Relaxed structures from a DFT study of Ni(EtCp)2 adsorbed on Ni/Si-terminated NiSi(111) precovered with 2.6 H per nm²

They can include metastable forms and reference structures, such as a clean host or a free molecule. Learned potentials proposed many of the starting structures, and made any amorphous part.

A slab (C14H22Ni57Si64), relaxed in rev-vdW-DF2 with the first 68 atoms held:
157
Lattice="12.7812 0 0 -2.3901 12.0786 0 0 0 27.5" pbc="T T F"
Si 12.391 1.375 6
Si 5.402 4.395 6
Si 11.195 7.415 6
Si 4.207 10.434 6
Ni 7.761 0.351 6.214
Ni 0.773 3.371 6.214
Ni 6.566 6.391 6.214
Ni -0.422 9.41 6.214
Si 2.795 2.331 6.349
Si 8.588 5.351 6.349
Si 1.6 8.37 6.349
Si 7.393 11.39 6.349
Si 8.068 2.721 6.425
Si 1.08 5.741 6.425
Si 6.873 8.76 6.425
Si -0.115 11.78 6.425
Ni 10.09 1.681 6.56
Ni 3.102 4.701 6.56
Ni 8.895 7.721 6.56
Ni 1.907 10.74 6.56
Si 5.46 0.657 6.774
Si 11.253 3.677 6.774
Si 4.265 6.697 6.774
Si 10.058 9.716 6.774
Ni 4.741 2.824 7.511
Ni 10.534 5.844 7.511
Ni 3.546 8.863 7.511
Ni 9.339 11.883 7.511
Ni 1.213 1.257 7.78
Ni 7.007 4.277 7.78
Ni 0.018 7.296 7.78
Ni 5.811 10.316 7.78
Si 7.483 0.404 8.517
Si 0.494 3.424 8.517
Si 6.288 6.443 8.517
Si -0.701 9.463 8.517
Ni 8.646 2.4 8.731
Ni 1.658 5.42 8.731
Ni 7.451 8.439 8.731
Ni 0.463 11.459 8.731
Si 10.668 1.36 8.866
Si 3.16 1.75 8.942
Si 3.68 4.379 8.866
Si 8.953 4.77 8.942
Si 9.473 7.399 8.866
Si 1.965 7.789 8.942
Si 2.485 10.419 8.866
Si 7.758 10.809 8.942
Ni 5.182 0.71 9.077
Ni 10.975 3.73 9.077
Ni 3.987 6.749 9.077
Ni 9.78 9.769 9.077
Si 6.345 2.706 9.291
Si -0.643 5.725 9.291
Si 5.15 8.745 9.291
Si -1.838 11.765 9.291
Ni -0.167 1.853 10.028
Ni 5.627 4.873 10.028
Ni -1.362 7.892 10.028
Ni 4.432 10.912 10.028
Ni 9.087 0.286 10.296
Ni 2.099 3.305 10.296
Ni 7.892 6.325 10.296
Ni 0.903 9.345 10.296
Si 8.368 2.453 11.033
Si 1.38 5.472 11.033
Si 7.173 8.492 11.033
Si 0.185 11.512 11.033
Ni 9.54 4.464 11.238
Ni 3.729 1.454 11.283
Ni 2.535 7.478 11.257
Ni 8.312 10.507 11.262
Si 5.738 0.378 11.397
Si 11.565 3.399 11.428
Si 4.542 6.4 11.446
Si 10.335 9.433 11.43
Si 2.856 9.829 11.446
Si 11.022 0.79 11.476
Si 4.055 3.79 11.454
Si 9.827 6.837 11.479
Ni 4.862 8.759 11.547
Ni 6.09 2.741 11.589
Ni -0.928 5.768 11.586
Ni -2.126 11.806 11.592
Si 7.263 4.738 11.72
Si 1.437 1.72 11.767
Si 0.25 7.753 11.759
Si 6.022 10.783 11.771
Ni 7.644 0.915 12.613
Ni 0.726 3.896 12.598
Ni -0.498 9.928 12.571
Ni 6.43 6.946 12.66
Ni 9.935 2.371 12.824
Ni 2.968 5.321 12.831
Ni 1.711 11.34 12.795
Ni 8.724 8.407 12.854
Si 9.165 4.425 13.623
Ni 3.339 9.438 13.647
Ni 11.49 0.459 13.7
Si 3.428 1.342 13.677
Ni 4.593 3.375 13.672
Ni 10.293 6.489 13.693
Si 2.165 7.355 13.658
Si 7.948 10.477 13.655
Ni 6.833 4.642 13.842
Ni 1.068 1.567 13.941
Ni -0.171 7.615 13.919
Si 5.416 8.57 13.862
Ni 5.617 10.79 13.95
Si 3.603 11.806 13.893
Si 11.905 2.804 13.999
Si -0.542 5.356 13.953
Si 10.686 8.854 14.002
Si -1.747 11.38 13.958
Si 6.633 2.385 14.113
Si 4.847 5.694 14.116
Si 9.272 0.679 14.276
Si 2.36 3.577 14.274
Si 8.061 6.63 14.276
Si 1.108 9.588 14.258
H 4.612 6.316 15.471
H 2.099 3.884 15.728
H 7.816 6.902 15.742
H 0.862 9.922 15.708
C 7.369 2.067 15.948
C 8.734 1.334 16.048
H 9.554 2.014 16.34
H 7.442 3.105 16.312
H 7.626 10.946 16.472
C 6.45 1.215 16.78
H 5.368 1.37 16.793
C 8.488 0.227 17.051
C 4.688 12.052 17.125
H 4.193 11.129 17.425
C 7.191 11.342 17.413
H 5.277 3.723 17.461
H 6.028 9.533 17.76
H 5.138 5.44 17.886
H 8.017 11.9 17.89
H 7.524 4.732 18.087
C 5.384 4.445 18.284
C 6.757 10.169 18.287
Ni 7.487 1.29 18.478
H 7.619 9.538 18.546
C 6.798 4.433 18.864
H 4.632 4.198 19.048
H 9.463 3.206 19.213
H 6.291 10.517 19.222
C 7.238 3.127 19.464
C 8.585 2.68 19.584
H 6.87 5.212 19.646
C 6.404 2.125 20.09
H 5.319 2.16 20.158
C 8.579 1.408 20.253
H 9.457 0.806 20.477
C 7.233 1.093 20.605
H 6.896 0.196 21.119

A slab (C14H22Ni57Si64), relaxed in rev-vdW-DF2 with the first 68 atoms held:
157
Lattice="12.7812 0 0 -2.3901 12.0786 0 0 0 27.5" pbc="T T F"
Si 12.391 1.375 6
Si 5.402 4.395 6
Si 11.195 7.415 6
Si 4.207 10.434 6
Ni 7.761 0.351 6.214
Ni 0.773 3.371 6.214
Ni 6.566 6.391 6.214
Ni -0.422 9.41 6.214
Si 2.795 2.331 6.349
Si 8.588 5.351 6.349
Si 1.6 8.37 6.349
Si 7.393 11.39 6.349
Si 8.068 2.721 6.425
Si 1.08 5.741 6.425
Si 6.873 8.76 6.425
Si -0.115 11.78 6.425
Ni 10.09 1.681 6.56
Ni 3.102 4.701 6.56
Ni 8.895 7.721 6.56
Ni 1.907 10.74 6.56
Si 5.46 0.657 6.774
Si 11.253 3.677 6.774
Si 4.265 6.697 6.774
Si 10.058 9.716 6.774
Ni 4.741 2.824 7.511
Ni 10.534 5.844 7.511
Ni 3.546 8.863 7.511
Ni 9.339 11.883 7.511
Ni 1.213 1.257 7.78
Ni 7.007 4.277 7.78
Ni 0.018 7.296 7.78
Ni 5.811 10.316 7.78
Si 7.483 0.404 8.517
Si 0.494 3.424 8.517
Si 6.288 6.443 8.517
Si -0.701 9.463 8.517
Ni 8.646 2.4 8.731
Ni 1.658 5.42 8.731
Ni 7.451 8.439 8.731
Ni 0.463 11.459 8.731
Si 10.668 1.36 8.866
Si 3.16 1.75 8.942
Si 3.68 4.379 8.866
Si 8.953 4.77 8.942
Si 9.473 7.399 8.866
Si 1.965 7.789 8.942
Si 2.485 10.419 8.866
Si 7.758 10.809 8.942
Ni 5.182 0.71 9.077
Ni 10.975 3.73 9.077
Ni 3.987 6.749 9.077
Ni 9.78 9.769 9.077
Si 6.345 2.706 9.291
Si -0.643 5.725 9.291
Si 5.15 8.745 9.291
Si -1.838 11.765 9.291
Ni -0.167 1.853 10.028
Ni 5.627 4.873 10.028
Ni -1.362 7.892 10.028
Ni 4.432 10.912 10.028
Ni 9.087 0.286 10.296
Ni 2.099 3.305 10.296
Ni 7.892 6.325 10.296
Ni 0.903 9.345 10.296
Si 8.368 2.453 11.033
Si 1.38 5.472 11.033
Si 7.173 8.492 11.033
Si 0.185 11.512 11.033
Ni 9.526 4.462 11.248
Ni 3.739 1.451 11.258
Ni 2.534 7.478 11.278
Ni 8.32 10.512 11.273
Si 5.748 0.386 11.393
Si 11.024 0.796 11.44
Si 11.54 3.396 11.444
Si 4.549 6.391 11.439
Si 10.344 9.43 11.429
Si 2.855 9.833 11.434
Si 4.057 3.788 11.493
Ni -0.94 5.755 11.549
Si 9.828 6.827 11.474
Ni 6.089 2.743 11.594
Ni 4.868 8.761 11.577
Ni -2.119 11.803 11.587
Si 1.462 1.71 11.745
Si 7.241 4.751 11.74
Si 0.238 7.75 11.764
Si 6.027 10.779 11.767
Ni 7.648 0.904 12.62
Ni 6.484 6.943 12.581
Ni -0.497 9.94 12.571
Ni 0.669 3.879 12.674
Ni 9.933 2.346 12.833
Ni 8.737 8.386 12.841
Ni 1.725 11.361 12.781
Ni 2.946 5.326 12.853
Ni 11.474 0.392 13.636
Si 9.168 4.403 13.641
Ni 3.302 9.443 13.635
Si 3.474 1.366 13.663
Ni 4.605 3.42 13.726
Ni 10.338 6.469 13.682
Si 2.146 7.384 13.667
Si 7.931 10.421 13.66
Ni 1.087 1.513 13.9
Ni 6.828 4.691 13.876
Si -0.388 5.511 13.851
Ni -0.162 7.724 13.939
Ni 5.608 10.655 13.937
Si 3.634 11.772 13.876
Si 4.873 5.825 14.023
Si 5.258 8.377 13.958
Si 10.666 8.863 14.013
Si -1.771 11.354 13.968
Si 6.689 2.428 14.107
Si 11.878 2.673 14.083
Si 9.272 0.605 14.266
Si 2.341 3.539 14.28
Si 8.096 6.63 14.264
Si 1.102 9.673 14.275
H 11.651 3.221 15.475
H 2.092 3.807 15.743
H 7.841 6.93 15.722
H 0.877 10.056 15.716
C 7.403 2.036 15.94
C 8.732 1.241 16.041
H 7.527 3.068 16.305
H 9.575 1.883 16.353
H 7.529 10.817 16.455
C 6.442 1.229 16.766
H 5.37 1.441 16.782
C 8.429 0.139 17.034
C 4.618 12.034 17.107
H 5.695 4.023 17.441
H 4.078 11.136 17.404
C 7.083 11.199 17.397
H 5.845 9.426 17.645
H 5.981 5.754 17.711
H 7.915 11.709 17.915
H 8.144 4.568 17.974
C 5.994 4.767 18.196
C 6.577 10.017 18.217
Ni 7.485 1.247 18.463
H 7.407 9.347 18.484
C 7.38 4.467 18.767
H 5.227 4.771 18.984
H 6.093 10.352 19.147
H 9.733 2.759 19.316
C 7.525 3.12 19.418
H 7.633 5.243 19.514
C 8.747 2.422 19.631
C 6.475 2.303 19.982
H 5.414 2.542 19.968
C 8.455 1.192 20.32
H 9.186 0.443 20.617
C 7.055 1.145 20.574
H 6.518 0.342 21.072

A slab (C14H22Ni57Si64), relaxed in rev-vdW-DF2 with the first 68 atoms held:
157
Lattice="12.7812 0 0 -2.3901 12.0786 0 0 0 27.5" pbc="T T F"
Si 12.391 1.375 6
Si 5.402 4.395 6
Si 11.195 7.415 6
Si 4.207 10.434 6
Ni 7.761 0.351 6.214
Ni 0.773 3.371 6.214
Ni 6.566 6.391 6.214
Ni -0.422 9.41 6.214
Si 2.795 2.331 6.349
Si 8.588 5.351 6.349
Si 1.6 8.37 6.349
Si 7.393 11.39 6.349
Si 8.068 2.721 6.425
Si 1.08 5.741 6.425
Si 6.873 8.76 6.425
Si -0.115 11.78 6.425
Ni 10.09 1.681 6.56
Ni 3.102 4.701 6.56
Ni 8.895 7.721 6.56
Ni 1.907 10.74 6.56
Si 5.46 0.657 6.774
Si 11.253 3.677 6.774
Si 4.265 6.697 6.774
Si 10.058 9.716 6.774
Ni 4.741 2.824 7.511
Ni 10.534 5.844 7.511
Ni 3.546 8.863 7.511
Ni 9.339 11.883 7.511
Ni 1.213 1.257 7.78
Ni 7.007 4.277 7.78
Ni 0.018 7.296 7.78
Ni 5.811 10.316 7.78
Si 7.483 0.404 8.517
Si 0.494 3.424 8.517
Si 6.288 6.443 8.517
Si -0.701 9.463 8.517
Ni 8.646 2.4 8.731
Ni 1.658 5.42 8.731
Ni 7.451 8.439 8.731
Ni 0.463 11.459 8.731
Si 10.668 1.36 8.866
Si 3.16 1.75 8.942
Si 3.68 4.379 8.866
Si 8.953 4.77 8.942
Si 9.473 7.399 8.866
Si 1.965 7.789 8.942
Si 2.485 10.419 8.866
Si 7.758 10.809 8.942
Ni 5.182 0.71 9.077
Ni 10.975 3.73 9.077
Ni 3.987 6.749 9.077
Ni 9.78 9.769 9.077
Si 6.345 2.706 9.291
Si -0.643 5.725 9.291
Si 5.15 8.745 9.291
Si -1.838 11.765 9.291
Ni -0.167 1.853 10.028
Ni 5.627 4.873 10.028
Ni -1.362 7.892 10.028
Ni 4.432 10.912 10.028
Ni 9.087 0.286 10.296
Ni 2.099 3.305 10.296
Ni 7.892 6.325 10.296
Ni 0.903 9.345 10.296
Si 8.368 2.453 11.033
Si 1.38 5.472 11.033
Si 7.173 8.492 11.033
Si 0.185 11.512 11.033
Ni 8.321 10.506 11.244
Ni 3.725 1.451 11.274
Ni 9.527 4.468 11.274
Ni 2.547 7.479 11.257
Si 5.73 0.384 11.391
Si 11.549 3.387 11.435
Si 4.566 6.402 11.431
Si 9.828 6.839 11.434
Si 10.335 9.438 11.436
Si 2.854 9.838 11.445
Si 11.023 0.783 11.488
Si 4.058 3.784 11.482
Ni 6.086 2.735 11.593
Ni -0.924 5.759 11.582
Ni 4.872 8.772 11.58
Ni -2.134 11.801 11.554
Si 7.229 4.755 11.747
Si 0.262 7.745 11.741
Si 1.44 1.714 11.77
Si 6.044 10.776 11.76
Ni 7.642 0.894 12.619
Ni 0.721 3.9 12.589
Ni 6.487 6.952 12.59
Ni -0.554 9.924 12.667
Ni 9.913 2.338 12.848
Ni 2.97 5.337 12.822
Ni 8.752 8.394 12.83
Ni 1.697 11.348 12.813
Ni 10.288 6.434 13.624
Ni 3.295 9.431 13.645
Si 7.983 10.436 13.648
Ni 11.526 0.435 13.709
Si 3.436 1.387 13.67
Ni 4.617 3.42 13.713
Si 9.127 4.396 13.651
Si 2.167 7.359 13.652
Si 3.638 11.741 13.842
Ni 6.825 4.71 13.896
Ni -0.16 7.556 13.888
Ni 5.623 10.648 13.921
Si -1.571 11.566 13.854
Ni 1.078 1.693 13.952
Si 11.875 2.81 14.002
Si -0.575 5.315 13.957
Si 4.871 5.829 14.025
Si 5.261 8.382 13.969
Si 6.719 2.448 14.092
Si 10.659 8.724 14.101
Si 9.274 0.579 14.268
Si 2.369 3.636 14.284
Si 8.094 6.671 14.272
Si 1.078 9.573 14.277
H 10.437 9.301 15.479
H 2.125 3.983 15.732
H 7.847 6.991 15.726
H 0.855 9.882 15.736
C 7.367 1.98 15.927
C 8.697 1.186 16.049
H 7.468 2.994 16.348
H 9.53 1.819 16.401
H 7.514 10.769 16.436
C 6.379 1.128 16.676
H 5.305 1.327 16.651
C 8.365 0.049 16.994
C 4.554 11.926 16.993
H 4.011 11.01 17.226
H 5.346 3.699 17.403
C 7.012 11.107 17.367
H 5.782 9.314 17.477
H 5.35 5.418 17.844
H 7.808 11.602 17.951
C 6.478 9.885 18.11
C 5.477 4.4 18.241
H 7.642 4.503 18.167
Ni 7.331 1.082 18.422
H 7.301 9.211 18.388
C 6.851 4.247 18.895
H 4.666 4.22 18.961
H 5.945 10.175 19.028
H 9.38 2.802 19.395
C 7.142 2.89 19.472
C 8.437 2.333 19.672
H 6.946 4.995 19.704
C 6.188 1.93 19.983
H 5.107 2.046 19.966
C 8.283 1.04 20.283
H 9.095 0.365 20.548
C 6.894 0.817 20.516
H 4.062 12.009 20.963

A slab (C14H22Ni57Si64), relaxed in rev-vdW-DF2 with the first 68 atoms held:
157
Lattice="12.7812 0 0 -2.3901 12.0786 0 0 0 27.5" pbc="T T F"
Si 12.391 1.375 6
Si 5.402 4.395 6
Si 11.195 7.415 6
Si 4.207 10.434 6
Ni 7.761 0.351 6.214
Ni 0.773 3.371 6.214
Ni 6.566 6.391 6.214
Ni -0.422 9.41 6.214
Si 2.795 2.331 6.349
Si 8.588 5.351 6.349
Si 1.6 8.37 6.349
Si 7.393 11.39 6.349
Si 8.068 2.721 6.425
Si 1.08 5.741 6.425
Si 6.873 8.76 6.425
Si -0.115 11.78 6.425
Ni 10.09 1.681 6.56
Ni 3.102 4.701 6.56
Ni 8.895 7.721 6.56
Ni 1.907 10.74 6.56
Si 5.46 0.657 6.774
Si 11.253 3.677 6.774
Si 4.265 6.697 6.774
Si 10.058 9.716 6.774
Ni 4.741 2.824 7.511
Ni 10.534 5.844 7.511
Ni 3.546 8.863 7.511
Ni 9.339 11.883 7.511
Ni 1.213 1.257 7.78
Ni 7.007 4.277 7.78
Ni 0.018 7.296 7.78
Ni 5.811 10.316 7.78
Si 7.483 0.404 8.517
Si 0.494 3.424 8.517
Si 6.288 6.443 8.517
Si -0.701 9.463 8.517
Ni 8.646 2.4 8.731
Ni 1.658 5.42 8.731
Ni 7.451 8.439 8.731
Ni 0.463 11.459 8.731
Si 10.668 1.36 8.866
Si 3.16 1.75 8.942
Si 3.68 4.379 8.866
Si 8.953 4.77 8.942
Si 9.473 7.399 8.866
Si 1.965 7.789 8.942
Si 2.485 10.419 8.866
Si 7.758 10.809 8.942
Ni 5.182 0.71 9.077
Ni 10.975 3.73 9.077
Ni 3.987 6.749 9.077
Ni 9.78 9.769 9.077
Si 6.345 2.706 9.291
Si -0.643 5.725 9.291
Si 5.15 8.745 9.291
Si -1.838 11.765 9.291
Ni -0.167 1.853 10.028
Ni 5.627 4.873 10.028
Ni -1.362 7.892 10.028
Ni 4.432 10.912 10.028
Ni 9.087 0.286 10.296
Ni 2.099 3.305 10.296
Ni 7.892 6.325 10.296
Ni 0.903 9.345 10.296
Si 8.368 2.453 11.033
Si 1.38 5.472 11.033
Si 7.173 8.492 11.033
Si 0.185 11.512 11.033
Ni 9.53 4.465 11.248
Ni 3.724 1.452 11.281
Ni 2.529 7.484 11.253
Ni 8.316 10.505 11.268
Si 5.747 0.37 11.425
Si 11.553 3.397 11.425
Si 4.039 3.813 11.427
Si 4.54 6.412 11.437
Si 10.334 9.426 11.427
Si 11.024 0.79 11.46
Si 9.83 6.83 11.471
Si 2.845 9.84 11.467
Ni 6.064 2.74 11.581
Ni -0.928 5.767 11.586
Ni 4.855 8.771 11.551
Ni -2.13 11.799 11.582
Si 7.251 4.727 11.739
Si 1.428 1.719 11.77
Si 0.246 7.757 11.767
Si 6.028 10.774 11.764
Ni 7.692 0.889 12.573
Ni 0.704 3.905 12.591
Ni -0.502 9.94 12.574
Ni 6.444 6.905 12.66
Ni 9.944 2.353 12.822
Ni 2.955 5.345 12.826
Ni 8.722 8.381 12.848
Ni 1.75 11.386 12.833
Ni 4.495 3.392 13.617
Si 9.183 4.39 13.649
Ni 11.487 0.439 13.675
Si 3.341 1.34 13.67
Ni 10.294 6.471 13.686
Si 2.19 7.374 13.659
Ni 3.363 9.461 13.674
Si 7.955 10.451 13.662
Si 5.432 8.541 13.849
Ni 1.024 1.582 13.944
Ni 6.845 4.543 13.888
Ni -0.164 7.622 13.937
Ni 5.64 10.755 13.944
Si -1.756 11.389 13.942
Si 6.427 2.303 13.962
Si 11.876 2.805 14.005
Si -0.539 5.357 13.958
Si 10.675 8.837 13.988
Si 3.679 11.88 13.99
Si 4.869 5.683 14.073
Si 1.122 9.593 14.204
Si 9.28 0.648 14.281
Si 2.304 3.601 14.268
Si 8.068 6.587 14.277
H 4.665 6.239 15.463
H 9.028 1.001 15.727
H 2.053 3.93 15.723
H 7.817 6.868 15.739
C 0.924 10.02 16.116
H 0.417 10.999 16.14
H 3.039 10.726 16.633
C 2.263 9.976 16.777
H -0.828 8.738 16.854
C 0.243 8.933 16.884
H 4.115 7.423 16.955
H 4.282 0.738 17.122
H 5.142 9.696 17.115
H 3.373 2.256 17.232
C 1.208 8.053 17.439
C 2.495 8.698 17.367
H 1.835 0.371 17.746
C 3.741 1.401 17.815
H 1.014 7.061 17.845
C 3.805 8.103 17.772
C 4.918 9.118 18.025
H 5.841 8.602 18.322
C 2.581 0.679 18.5
H 4.467 1.786 18.547
Ni 1.241 9.709 18.588
H 3.653 7.46 18.656
H 4.644 9.822 18.825
H 2.052 1.392 19.158
C 0.584 11.562 19.322
H -1.341 10.433 19.518
H 2.794 11.815 19.662
C -0.283 10.516 19.76
C 1.887 11.241 19.841
C 0.466 9.594 20.58
C 1.8 10.052 20.641
H 0.068 8.698 21.05
H 2.626 9.573 21.161

A slab (C14H22Ni57Si64, net moment 1.4 μB), relaxed in rev-vdW-DF2 with the first 68 atoms held:
157
Lattice="12.7812 0 0 -2.3901 12.0786 0 0 0 27.5" pbc="T T F"
Si 12.391 1.375 6
Si 5.402 4.395 6
Si 11.195 7.415 6
Si 4.207 10.434 6
Ni 7.761 0.351 6.214
Ni 0.773 3.371 6.214
Ni 6.566 6.391 6.214
Ni -0.422 9.41 6.214
Si 2.795 2.331 6.349
Si 8.588 5.351 6.349
Si 1.6 8.37 6.349
Si 7.393 11.39 6.349
Si 8.068 2.721 6.425
Si 1.08 5.741 6.425
Si 6.873 8.76 6.425
Si -0.115 11.78 6.425
Ni 10.09 1.681 6.56
Ni 3.102 4.701 6.56
Ni 8.895 7.721 6.56
Ni 1.907 10.74 6.56
Si 5.46 0.657 6.774
Si 11.253 3.677 6.774
Si 4.265 6.697 6.774
Si 10.058 9.716 6.774
Ni 4.741 2.824 7.511
Ni 10.534 5.844 7.511
Ni 3.546 8.863 7.511
Ni 9.339 11.883 7.511
Ni 1.213 1.257 7.78
Ni 7.007 4.277 7.78
Ni 0.018 7.296 7.78
Ni 5.811 10.316 7.78
Si 7.483 0.404 8.517
Si 0.494 3.424 8.517
Si 6.288 6.443 8.517
Si -0.701 9.463 8.517
Ni 8.646 2.4 8.731
Ni 1.658 5.42 8.731
Ni 7.451 8.439 8.731
Ni 0.463 11.459 8.731
Si 10.668 1.36 8.866
Si 3.16 1.75 8.942
Si 3.68 4.379 8.866
Si 8.953 4.77 8.942
Si 9.473 7.399 8.866
Si 1.965 7.789 8.942
Si 2.485 10.419 8.866
Si 7.758 10.809 8.942
Ni 5.182 0.71 9.077
Ni 10.975 3.73 9.077
Ni 3.987 6.749 9.077
Ni 9.78 9.769 9.077
Si 6.345 2.706 9.291
Si -0.643 5.725 9.291
Si 5.15 8.745 9.291
Si -1.838 11.765 9.291
Ni -0.167 1.853 10.028
Ni 5.627 4.873 10.028
Ni -1.362 7.892 10.028
Ni 4.432 10.912 10.028
Ni 9.087 0.286 10.296
Ni 2.099 3.305 10.296
Ni 7.892 6.325 10.296
Ni 0.903 9.345 10.296
Si 8.368 2.453 11.033
Si 1.38 5.472 11.033
Si 7.173 8.492 11.033
Si 0.185 11.512 11.033
Ni 3.723 1.446 11.271
Ni 9.513 4.465 11.266
Ni 2.528 7.485 11.265
Ni 8.32 10.504 11.263
Si 5.745 0.372 11.428
Si 11.533 3.389 11.428
Si 4.549 6.41 11.43
Si 10.336 9.428 11.427
Si 11.024 0.788 11.464
Si 4.036 3.808 11.465
Si 9.827 6.828 11.464
Si 2.841 9.849 11.46
Ni 6.055 2.745 11.582
Ni -0.934 5.762 11.584
Ni 4.86 8.782 11.585
Ni -2.127 11.802 11.586
Si 1.435 1.716 11.76
Si 7.228 4.739 11.761
Si 0.242 7.754 11.757
Si 6.034 10.777 11.759
Ni 7.688 0.884 12.58
Ni 0.694 3.896 12.566
Ni 6.487 6.921 12.578
Ni -0.503 9.935 12.564
Ni 9.931 2.343 12.836
Ni 2.94 5.362 12.834
Ni 8.733 8.381 12.837
Ni 1.745 11.397 12.836
Ni 11.49 0.422 13.674
Si 3.369 1.363 13.678
Ni 4.492 3.445 13.68
Si 9.148 4.386 13.665
Ni 10.284 6.461 13.677
Si 2.164 7.401 13.663
Ni 3.293 9.481 13.677
Si 7.956 10.424 13.662
Ni 1.025 1.57 13.927
Si 6.44 2.332 13.94
Ni 6.81 4.602 13.924
Si -0.562 5.331 13.947
Ni -0.177 7.605 13.918
Si 5.24 8.369 13.949
Ni 5.618 10.642 13.923
Si 11.873 2.792 14.005
Si 4.879 5.823 14.008
Si 10.675 8.833 14.002
Si -1.744 11.374 13.951
Si 3.685 11.868 13.998
Si 2.264 3.595 14.249
Si 1.066 9.621 14.246
Si 9.273 0.571 14.26
Si 8.065 6.616 14.268
H 9.038 0.892 15.715
H 1.989 3.92 15.699
H 7.8 6.93 15.719
H 0.765 9.916 15.697
H 3.177 10.056 16.295
H 3.506 2.67 16.838
H 0.833 12.064 16.833
C 4.161 0.527 16.942
C 4.308 1.943 16.94
H 5.515 10.581 16.979
C 5.696 2.244 17.122
C 3.066 12.007 17.138
C 6.396 1.01 17.247
H 6.133 3.238 17.171
C 3.358 10.542 17.274
H 7.465 0.903 17.413
C 4.781 10.221 17.718
H 4.919 9.134 17.809
H 2.622 10.086 17.958
H 5.02 10.681 18.691
Ni 4.946 1.198 18.826
H 0.4 10.595 18.785
H 0.103 9.261 19.921
C 0.309 10.338 19.85
H 2.408 1.142 20.22
H -0.567 10.869 20.249
H 2.428 10.091 20.26
C 3.478 1.189 20.402
H 3.88 3.397 20.356
C 4.256 2.384 20.471
C 4.352 0.067 20.565
C 1.58 10.697 20.621
C 5.677 0.59 20.738
C 5.618 2.013 20.688
H 6.462 2.693 20.767
H 4.184 12.069 20.879
H 1.45 10.415 21.683
